Simulation summary

crystal  symmetry  case  theory  remark  result
MnPtSe$_3$S  Pm, No. 6  -  rev-vdW-DF2  -  net magnetization 0.46 Bohr magnetons per atom
Au$_8$Ge  I4/mmm, No. 139  point defect $\mathrm{Ge_{Au}}^{0}$ (next to 11 Au and 1 Ge), 27-atom cell, Ge-rich  BEEF-vdW  doubtful: it includes the strain energy of another functional's geometry  E$_f$ 0.34 eV
Co$_4$PtNi$_4$  I4/mmm, No. 139  point defect $\mathrm{V_{Ni}}^{0}$, 27-atom cell  r²SCAN  -  average outward relaxation of the first-neighbor shell around the defect -0.010 Å; largest displacement magnitude among host-lattice atoms 0.065 Å
Mo$_3$Se$_3$STe$_2$  Cm, No. 8  -  rVV10  -  direction-averaged hole mass m$_h$ (harmonic mean) 1.066 m0; VRH shear modulus G 28.93 GPa; isotropic Young's modulus in the Voigt–Reuss–Hill (VRH) scheme 71.92 GPa; maximum phonon frequency at Γ (simulation cell) 365.6 cm^-1; Mo$_3$S$_4$Te$_2$–Mo$_3$Se$_4$Te$_2$ mixing energy (Cm endmembers as reference) 4.364 meV/atom; Poisson's ratio (Voigt–Reuss–Hill average) 0.243
ordered HgSe$_{0.125}$Te$_{0.875}$  P$\bar{4}$2m, No. 111  point defect $\mathrm{Sb_{Te}}$ (site 2 of 4), 1 in 14  r²SCAN  -  theoretical energy gap between occupied and unoccupied states 0.000 eV
In$_2$Al$_5$As$_6$Sb  Cm, No. 8  point defect $\mathrm{As_{Al}}^{0}$ (site 2 of 5), 42-atom cell  DD-r²SCANH  -  theoretical widest DOS gap near the Fermi level E$_F$ 1.278 eV; theoretical energy gap between occupied and unoccupied states 1.278 eV
Cd4FeOSe4  I-4  -  LDA  -  net magnetization 0.40 Bohr magnetons per atom
YSc3Al2N6  Pm  -  PBEsol  doubtful  electron effective mass 0.51 m0